First-principles data

- Si, vanadium interstitial, charge +1, spin 2, about D2d symmetry, nucleus: Si with 4 Si at 2.33 to 2.35 Å, 4.81 Å from the atom with the most spin, mean of 4 alike: PBEsol on HSE06 geometries (remark: the ground state is unsure; not a gapped ground state in this method) net spin within the atom's Voronoi cell 0.025 electrons